Calculated properties

| crystal | symmetry | system | theory | remark | result | measured |
|---|---|---|---|---|---|---|
| ZnGeN₂ | P2₁/c | - | HSE06@PBE | - | calculated Eg 3.0 eV | ZnGeN2 (Pna21): band gap = 3.4 eV (direct) |
| TaSTe | F4̄3m | with the lattice vectors of ReSTe | DFT (PBEsol) | - | mean nearest-neighbor separation 2.535 angstrom; mean bond length between the Ta site and its 3 nearest neighbours 2.404 angstrom | - |
| Ti₃C₂ MXene | P6₃/mmc | at a pressure of 8 GPa | PW91 | doubtful | mean density of states in a window of roughly ±0.2 eV centred on EF 0.280 states/eV per atom | - |
| TaNb2N3 | P-6m2 | +2% uniaxial strain along [11-20] | MACE-MPA-0 (machine-learned potential) | - | energy relative to the unstrained structure 6.876 meV/atom; uniaxial stress (+ tensile, − compressive) 10.03 GPa | - |
| CuIn₂Al₃O₈ | Cm | +0.8% (001) biaxial strain | DFT-LDA | - | mean density of states in a window of roughly ±0.4 eV centred on EF 0.112 states/eV per atom; maximum site-projected spin moment 0.065 μ_B | - |
| Si5Ge3 | P-43m | at 2 GPa | DFT (PBEsol) | - | mh* (harmonic average over directions) 0.178 m_e | - |
| CdS | P6₃mc | +1.5% biaxial strain parallel to (101̄0), zero out-of-plane strain | Stillinger-Weber (force field) | - | energy relative to the unstrained structure 5.124 meV/atom; mean biaxial stress (tension positive) 2.155 GPa | - |
| TaNb₅P₆ | Imm2 | - | optB88-vdW | - | mean density of states in a window of roughly ±0.4 eV centred on EF 0.264 states/eV per atom | - |